Simulation summary

- orthorhombic ScZrTaV (space group Pmm2): PBEsol shear sound speed (polycrystalline) 2.181 km/s, Debye temperature from elastic constants 276.1 K
- GeSc2Te4, free-standing 2D crystal: PBEsol frequency of the lowest Γ-point optical mode (negative values denote imaginary frequencies) 29.59 cm⁻¹
- AgInI2, sheet: LDA ionization potential (IP) 5.4 eV
- cubic CsSnBr3 (space group Pm-3m): HSE06@PBE theoretical bandgap 1.2 eV
- rhombohedral ScAl3O6 (space group R3), +3.6% uniaxial strain along [0001], other dimensions held: PBEsol strain-induced change in total energy 12.93 meV/atom, applied uniaxial stress (σ > 0 for tension) 12.25 GPa
- tetragonal Ti2Ta2NbNi5 (space group P4/mmm): SevenNet-0 (machine-learned potential) elastic stiffness c11 147.7 GPa, elastic stiffness c12 198.7 GPa, elastic stiffness c13 184.1 GPa, elastic stiffness c33 213.4 GPa, elastic stiffness c44 52.70 GPa
- ScMg3 (space group Pm-3m): PBEsol compression modulus 45 GPa
- cubic GaB3P4 (space group P-43m): PBE+D3(BJ) (remark: without LO-TO splitting) highest-frequency Γ mode without LO–TO splitting 711 cm⁻¹